titanium vanadium carbide TiV$_2$C$_2$ [Immm]; HSE; lowest zone-center optical phonon frequency (negative if imaginary) 225.6 1/cm
scheelite-type ZnSrF$_4$; HSE; onset of the high-absorption region (α ≥ 10/μm) 8.446 eV; reflectivity at 589 nm 3.186 %; refractive index at 589 nm 1.435; extinction coefficient k at 589 nm 0.000; refractive index at 193 nm 1.521; extinction coefficient k at 193 nm 0.000; vs measured: refractive index 1.455 (at 589 nm, mean index of uniaxial crystal)
Fe-Co-Ga compound Fe$_{14}$CoGa [Cmmm]; PET-OMat-S (machine-learned potential); enthalpy of formation -0.03 eV atom⁻¹
Sn$_6$Ge$_5$Si [P3m1], -1.6% biaxial strain in the (0001) plane; GGA-PBEsol (remark: doubtful); E(ε) − E(0) 4.622 meV/atom
iridium silicide Ir$_3$Si [I4/mcm], -1% biaxial strain in the (110) plane; PET-MAD-S 1.6 (machine-learned potential); cell volume per atom 13.5 Å3/atom
Ru2CuAl4 [R-3m]; GGA-PBEsol; cell volume per atom 14.1 Å3/atom
ZrO2 [P42/nmc], +1.5% shear strain between [001] and [110]; HSE; calculated bandgap energy 5.74 eV; vs measured: unstrained ZrO2 (tetragonal, P42/nmc): band gap 5.8 eV
Hf$_3$Si$_5$Ge [C2]; HSE; calculated bandgap energy 0.00 eV
γ-WO$_3$, +1.5% shear strain between [010] and [001]; r2SCAN+SOC; orientationally averaged effective hole mass (harmonic average) 1.709 m0
wolframite NbInO$_4$, +0.5% uniaxial strain along [010]; r²SCAN; calculated lowest direct bandgap 3.854 eV
SnAg$_4$SiS$_2$Te$_4$ [Cm], +3.6% uniaxial strain along [010]; HSE; maximum first-shell Si–neighbour separation r$_{max}$ 2.488 angstrom; average strain perpendicular to the loading direction -1.280 %
zirconium indium nitride Zr$_6$In$_2$N [P4/mmm], -1% uniaxial strain along [110]; WC; electronic DOS in a window of about ±0.2 eV centered on the Fermi energy 1.009 states/eV per atom
Zr2PdNi3Al2 [P3m1]; DFT-LDA (remark: doubtful: the average over energy may be far from the value at the Fermi level itself, and can even change the other way); electronic DOS in a window of about ±0.2 eV centered on the Fermi energy 0.670 states/eV per atom
Ta-Pt compound TaPt$_3$ [Pm-3m], +2% biaxial strain in the (110) plane, other dimensions held; GGA-PBEsol; electronic DOS in a window of about ±0.2 eV centered on the Fermi energy 1.302 states/eV per atom; average electron speed at the Fermi level 2.441 10⁵ m/s; E(ε) − E(0) 22.32 meV/atom; ⟨σ$_∥$⟩ (tension positive) 11.28 GPa
RuOCl$_2$ [Immm]; vdW-DF2; electronic DOS in a window of about ±0.2 eV centered on the Fermi energy 0.280 states/eV per atom; average electron speed at the Fermi level 6.450 10⁵ m/s
titanium tin niobium selenide TiSn$_2$NbSe$_8$ [P3m1], on the lattice of TiSn2NbS8; r2SCAN+D3(BJ); mean distance to the closest neighbouring atom 2.592 angstrom; ⟨d⟩ from the Se site to its 3 NNs 2.592 angstrom